Crystal, Case, Functional, Remark, Energy required to desorb the gaseous product [eV]
"silanol-terminated SiO2(101) in the α-cristobalite structure, αOH = 4.9 OH/nm² (single silanols only)", "reaction O-Sb(OEt)2* + Sb(SiMe3)3 → O-Sb(OEt)(Sb(SiMe3)2)* + SiMe3(OEt) (ligand swap with a co-reactant; following O-H* + Sb(OEt)3 → O-Sb(OEt)2* + EtOH; the grafted Sb is bonded to one O of the surface), 1.63 nm² surface cell", ωB97M-V//r2SCAN+rVV10, not checked against measurements; includes a rearrangement after desorption, -0.26